First-principles data

Calculations on a complex of vanadium incorporated on the silicon sublattice and a carbon-on-silicon antisite defect in 4H-SiC (ground-state configuration in each charge state) with HSE06 (remark: not checked against measurements) yield a V_rel (q = +1, EF = VBM) of -8.3 Å^3, a relaxation volume at charge +1, Fermi level at the bottom of the conduction band of -7.9 Å^3, a dE_f/dε_∥ ((001) biaxial strain, tension positive, charge state +1, EF = E_VBM) of 196 meV/% and a slope of defect formation energy vs. tensile strain, uniaxial stress along [100], charge +1, Fermi level at the valence band edge of 77 meV/%.

Calculations on an arsenic–arsenic defect pair (AsGe–AsGe) in diamond-cubic Ge (ground-state configuration in each charge state) with r²SCAN (remark: the pair may not be bound) yield a V_rel (q = +2, EF = VBM) of 7.4 Å^3, a relaxation volume at charge +2, Fermi level at the bottom of the conduction band of 22.3 Å^3, a dE_f/dε_∥ ((001) biaxial strain, tension positive, charge state +2, EF = E_VBM) of -43 meV/% and a slope of defect formation energy vs. tensile strain, uniaxial stress along [110], charge +2, Fermi level at the valence band edge of -21 meV/%.